Computed values

ordered In0.5Ga0.5As (space group P-4m2, tetragonal), diffusion of interstitial bromine, ordered zinc-blende, 1- charge state; HSE06; ΔE_m for migration in the (0 0 1) plane 0.97 eV
MgHgS2 (space group Cm), (31-3) surface, ending in MgHgS2 over MgHgS2, from the bulk band edges; HSE06; electron affinity 4.41 eV
wolframite-type scandium tantalate (space group P2/c, monoclinic), substitutional nitrogen on the oxygen site, 4g site at (0.28, 0.39, 0.06); r²SCAN with HSE06 band edges; number of unpaired spins in charge state +3 0.00; number of unpaired spins in charge state +1 0.00; number of unpaired spins in charge state 0 1; number of unpaired spins in charge state -1 0.00
Ba3PtS2 (space group Immm), (001) surface, ending in half a plane of BaPt over BaS; r²SCAN+rVV10; isotropic surface stress f (tensile positive) 0.3 N/m